Computed values

Calculations on Ba3SrTa2O9 in P63/m with r2SCAN+D3(BJ) yield an E_form of -3.31 eV/atom. Calculations on Cu2STe in P-4m2 with PBEsol yield an E_form of -0.14 eV/atom. Calculations on ordered Zr₀.₇₅Hf₀.₂₅N in Pmm2 with PBEsol yield an E_form of -1.88 eV/atom. Calculations on FePt2Ni in P4/mmm with optPBE-vdW yield an E_form of -0.20 eV/atom. With r2SCAN+SOC, we obtain for Nb₂CN in Pmma an E_form of -0.96 eV/atom. With AM05, we obtain for ordered Ba₀.₅Ca₀.₅Au in P4/mmm an E_form of -0.64 eV/atom. With SevenNet-l3i5 (machine-learned potential), we obtain for MoRu3Si4 in R3 an E_form of -0.61 eV/atom. With r²SCAN, we obtain for stannite silver zinc tin sulfide an E_form of -0.50 eV/atom.